CrO2Cl2 + HCOOH → CrO2(HCOO)Cl + HCl protolysis transition state in the gas phase, singlet pathway
functional: ωB97X-D3(BJ)
Cr-Cl distance (breaking bond): 2.67 Å
Mayer bond order of the breaking Cr–Cl bond: 0.47
H-O distance (breaking bond): 1.35 Å
Mayer bond order of the breaking H–O bond: 0.29
Cr···O separation in the nascent bond: 1.90 Å
Mayer bond order of the incipient Cr···O bond: 0.60

gaseous CrCl, name: chromium monochloride
functional: ωB97X-D3(BJ)
d(Cr–Cl): 2.216 Å